Simulation summary

O/Fe(110) (ε = +8%); RPA (VASP, k points: 12); O chemisorption energy at 1/4 ML -3.15 eV
oxygen on a monolayer of Pt on Ag on Au(111); HSE06 (our DFT code, free layers: 3, k points: 12, layers: 6); O chemisorption energy at 1/4 ML -1.55 eV; differential O adsorption energy from 1/4 to 1/2 ML -0.73 eV; change in surface work function upon adsorption of 1/4 ML -0.17 eV
oxygen on a monolayer of Co on Co on Cu(111); BEEF-vdW (VASP); O chemisorption energy at 1/4 ML -2.47 eV
O/Pd(1 ML)/Ru(0001); BEEF-vdW (Quantum ESPRESSO, free layers: 2, k points: 12, layers: 4); O chemisorption energy at 1/4 ML -0.58 eV; perpendicular stretch frequency ν⊥ of O adatoms at 1/4 ML 445 cm^-1
O/Zn(1 ML)/Ru(0001); the mean of r2SCAN and BEEF-vdW; O chemisorption energy at 1/4 ML -1.83 eV; perpendicular stretch frequency ν⊥ of O adatoms at 1/4 ML 417 cm^-1; energy change ΔE for reversing the order of the top two layers beneath an oxygen adlayer 0.40 eV atom⁻¹
O/Ir(1 ML)/Pt(111); the mean of r2SCAN and BEEF-vdW; O chemisorption energy at 1/4 ML -2.19 eV; change in surface work function upon adsorption of 1/4 ML 0.10 eV; energy change ΔE for reversing the order of the top two layers beneath an oxygen adlayer 0.19 eV atom⁻¹
oxygen on a monolayer of Rh on Pt(111); BEEF-vdW (VASP, free layers: 2, k points: 12, layers: 4); O chemisorption energy at 1/4 ML -2.32 eV; change in surface work function upon adsorption of 1/4 ML 0.41 eV
O* on the Rh monolayer of Rh/Ru/Os(0001); r2SCAN (our DFT code, four layers); O chemisorption energy at 1/4 ML -2.11 eV; change in surface work function upon adsorption of 1/4 ML 0.47 eV
O* on the Tc monolayer of Tc/Os/Ir(111); the mean of r2SCAN and BEEF-vdW; O chemisorption energy at 1/4 ML -3.78 eV; differential O adsorption energy from 1/4 to 1/2 ML -3.48 eV; oxygen adsorption energy for the coverage step from 1/2 to 1 ML -3.05 eV; change in surface work function upon adsorption of 1/4 ML 0.16 eV; perpendicular stretch frequency ν⊥ of O adatoms at 1/4 ML 515 cm^-1; energy change ΔE for reversing the order of the top two layers beneath an oxygen adlayer 0.30 eV atom⁻¹
oxygen on Ir(111) at +2% strain; HSE06 (our DFT code, free layers: 2, k points: 12, layers: 4); O chemisorption energy at 1/4 ML -1.88 eV; change in surface work function upon adsorption of 1/4 ML 0.15 eV
O/Al(1 ML)/Ag(111); r2SCAN (VASP, free layers: 2, k points: 12, layers: 4); O chemisorption energy at 1/4 ML -4.61 eV; perpendicular stretch frequency ν⊥ of O adatoms at 1/4 ML 346 cm^-1
oxygen on Mo(110) at +6% strain; the mean of r2SCAN and BEEF-vdW; O chemisorption energy at 1/4 ML -4.29 eV; differential O adsorption energy from 1/4 to 1/2 ML -4.02 eV; oxygen adsorption energy for the coverage step from 1/2 to 1 ML -3.58 eV; change in surface work function upon adsorption of 1/4 ML 0.02 eV; perpendicular stretch frequency ν⊥ of O adatoms at 1/4 ML 414 cm^-1; energy change ΔE for reversing the order of the top two layers beneath an oxygen adlayer 0.00 eV atom⁻¹